| Formula | Symmetry | Case | Method | Remark | Result |
|---|---|---|---|---|---|
| alpha-quartz SiO2 | P3221 | B on Si's site next to Hf on Si's site, charge 0, spin 1/2, about C1 symmetry, nucleus: Hf with 4 O at 1.90 to 2.03 Å, part of the defect, 2.03 Å from the atom with the most spin | DD-PBE0 on HSE06 geometries | - | integrated spin magnetization in the atom's Voronoi volume 0.003 electrons |
| Ir(Me-amd)(CO)2 adsorbed on Ir(111) precovered with 6.2 CN per nm² | - | 1.61 nm² cell, Me-amd: N,N'-dimethylacetamidinate | r2SCAN+rVV10//rev-vdW-DF2 | the same calculation in rev-vdW-DF2 missed its lab check on clean surfaces; the layer rearranges into a higher form than its reference, and a lower one may exist; the search may have missed a lower arrangement of the layer | energy of adsorption (negative = exothermic) -3.69 eV |
| SiMeCl3 adsorbed on bare monoclinic ZrO2(-111) | - | coverage 0.75 per nm², reacted: split into SiCH3Cl2 (on O and Zr) and Cl (on Zr), 1 Si-Cl bond opened | RPBE-D3//r2SCAN+rVV10 | not checked against measurements; other products may be lower | reaction energy for chemisorption from the gas, with reaction at the surface (negative = exothermic) -2.17 eV |
| hydroxylated β-Ga2O3(010), with 5.8 terminal OH and 5.8 bridging OH per nm² | - | O atom (bonded to H and C, and to Ga of the surface; donating 2 H bonds to O) of intact adsorbed MeOH, coverage 0.73 per nm² | r2SCAN ΔSCF on r2SCAN+rVV10 geometries | not checked against measurements | O 1s core-level shift relative to O bonded to H and C in gas-phase methanol -0.41 eV; initial-state part of the O 1s shift (relative to O bonded to H and C in gaseous MeOH) 1.54 eV; final-state (screening) part of the O 1s shift (relative to O bonded to H and C in gaseous MeOH) -1.95 eV |
| GaP | F-43m | interstitial Ni at the Ga core of the perfect 60° dislocation, Burgers vector 1/2⟨110⟩, line along ⟨110⟩, glide plane (111), core structure: glide set, with a 5/7 ring and a single period, one defect per 15.4 Å of line | HSE06 on r2SCAN geometries | the same calculation in r2SCAN missed its lab check in Si | binding energy to the dislocation in charge state 0 (positive = attractive) 0.67 eV |
| vapor-phase ligand metathesis of BH2CH3 with SiH4 giving BH3 and SiH3CH3 | - | - | PBE0-D3(BJ)//ωB97X-D3(BJ) | not checked against measurements | enthalpy of reaction at 298 K 17.6 kJ mol⁻¹ |
| RhSi | Pnma | osmium diffusion via vacancies, substitutional on the Rh site, paired with a Rh vacancy, b < a < c setting | PBEsol on r2SCAN geometries | not checked against measurements; activation energies built on it missed their lab check | energy barrier for migration parallel to [010] 3.26 eV; upper limit of the migration energy within the (001) plane 3.33 eV; upper limit on the migration energy for diffusion in all three dimensions 4.20 eV; peak energy of the highest impurity–vacancy exchange step, measured from the most strongly bound impurity–vacancy pair 3.26 eV |
| In2O3 (Ia-3) with H on 1.04% of the O sites (4.8×10²⁰ cm⁻³) | - | periodic array of neutral dopants, at the undoped r2SCAN lattice, no spin-orbit coupling | TASK on r2SCAN geometries | not checked against measurements | band velocity at EF normalised to the undoped value after correction for band folding by the dopant array 0.95; spectral weight retained by the unfolded band at EF 96 %; H-derived fraction of the band at the Fermi level EF 0.5 %; projection of the pristine host band onto the atom the dopant replaces, at the Fermi surface 0.4 % |
| scission of the Si-N bond of Si(OH)3-NHSiH3 (a Si3N4 model cluster) by OH⁻ in aqueous solution | - | associative pathway, 6 additional explicit waters, etchant concentration 1 mol/L | PBE0-D3(BJ)/SMD//B3LYP-D4 | this method missed its lab check; the change with temperature is unreliable; ωB97M-V's Si-N barriers are far below those from measured etch rates | log10 of the reaction rate per bond in 1/s from the Eyring equation at 80 °C with 1 M etchant 3.0 |
| bare Ta(110) slab | - | F atom (bonded to 3 Ta of the surface; one of 3 alike) of reacted ClF3 (split into Cl (on Ta) and 3 × F (on Ta)), θ = 0.81 nm⁻² | r2SCAN+rVV10 | other products may be lower | shortest F–Ta bond length to the surface 2.20 angstrom; F-Ta bond length to surface (max) 2.24 angstrom; height relative to the topmost heavy atom of the surface before adsorption 1.4 angstrom |
| BAs | F-43m | under a constant hydrostatic pressure of 8 GPa, in tension along [100], other stresses relaxed, stress and strain counted from the hydrostatic state | r²SCAN | - | shortest B–As bond length at peak stress among bonds present in the unstrained crystal 2.24 angstrom; length of the longest original B–As bond at the stress maximum 2.24 angstrom |
| WC | P-6m2 | WC-type phase, compressed in the [0001] direction under uniaxial stress conditions | RPBE | - | compressive true stress σ_true at 12% compressive strain 139.3 GPa; compressive true stress σ_true at 14% compressive strain 169.5 GPa; compressive true stress σ_true at 16% compressive strain 199.3 GPa; compressive true stress σ_true at 18% compressive strain 219.7 GPa; compressive true stress σ_true at 19% compressive strain 216.3 GPa; compressive true stress σ_true at 20% compressive strain 210.3 GPa |